First-principles data

[PET-OMat-S (machine-learned potential)] rhombohedral YSc2Ga2N5 (yttrium scandium gallium nitride) (R3m): compression modulus = 181 GPa
[PET-OMAD-S (machine-learned potential)] NbWMo2Si8 (I-4m2): VRH shear modulus G = 149.2 GPa, E_Hill = 356.2 GPa, c11 = 402.3 GPa, c12 = 59.31 GPa, c13 = 96.53 GPa, c33 = 442.7 GPa
[WC] SiGe2N4 (I-42d), -1.5% biaxial strain in the (001) plane: strain-induced change in total energy = 3.694 meV/atom, average of the two in-plane principal stresses (tension taken as positive) = -3.561 GPa
[vdW-DF-C09] monoclinic Zr2HfSiO8 (C2/m): computed minimum direct energy gap = 2.386 eV